Computed values

[r2SCAN on r2SCAN+rVV10 geometries] 2H-WS2 (P63/mmc) with Cl on 2.08% of the S sites (7.7×10²⁰ cm⁻³), bulk layered crystal, periodic array of neutral dopants, at the undoped r2SCAN+rVV10 lattice, no spin-orbit coupling (remark: not checked against measurements): shift on doping of the fourth-lowest level into which the conduction band edge splits = 0.008 eV, spectral weight of the fourth-lowest level into which the conduction band edge splits = 22 %
[HSE06 on r2SCAN geometries] 4H-SiC (P63mc) with Al on 6.25% of the C sites (3.0×10²¹ cm⁻³), periodic array of neutral dopants, site beside 4 Si (hexagonal), at the undoped r2SCAN lattice, site symmetry 3m, no spin-orbit coupling (remark: not checked against measurements; another form is close in energy, and other methods may prefer it; the conduction band edge is ill-defined): shift on doping of the fourth-lowest level into which the conduction band edge splits (minority spin) = 0.552 eV, spectral weight of the fourth-lowest level into which the conduction band edge splits (minority spin) = 16 %
[HSE06 on r2SCAN geometries] 4H-SiC (P63mc) with Te on 2.08% of the C sites (1.0×10²¹ cm⁻³), periodic array of neutral dopants, site beside 4 Si (hexagonal), at the undoped r2SCAN lattice, site symmetry m, no spin-orbit coupling (remark: not checked against measurements; another form is close in energy, and other methods may prefer it; the conduction band edge is ill-defined): shift on doping of the fourth-lowest level into which the conduction band edge splits = 0.123 eV, spectral weight of the fourth-lowest level into which the conduction band edge splits = 13 %